At the LDA level, Dy-doped anatase TiO2 with 2 Dy substituting for Ti and 1 oxygen vacancy per 16 formula units (lowest arrangement found, stress-free, space group Pm, the ideal anatase cell's axes a ≤ b, single domain at 0 K and fixed strain) (remark: the same calculation in r2SCAN+rVV10 missed its lab check; the anatase cell is probably only metastable; a very soft mode makes the permittivity uncertain along one axis; functionals disagree on whether it's polar; the cell is polar, so this may be a frozen ferroelectric's response) shows a smallest eigenvalue of the static dielectric tensor of 22.3, an intermediate principal value of the static permittivity tensor of 43.7 and a maximum principal static relative permittivity of 131.